Calculated properties

## Sn₂Ge₃Se₂Te₂S in Cm
PET-OMat-S (machine-learned potential) results
remark: doubtful: the cell and its end members may not have kept one structure
energy of mixing from Sn2Ge3Se2Te3 and Sn2Ge3Se2S3 in the Cm structure: 19.98 meV/atom

## Sn₂Ge₃Se₂TeS₂ in Cm
DFT (LDA) results
remark: doubtful: it includes the strain energy of another functional's geometry
energy of mixing from Sn2Ge3Se2Te3 and Sn2Ge3Se2S3 in the Cm structure: 5.721 meV/atom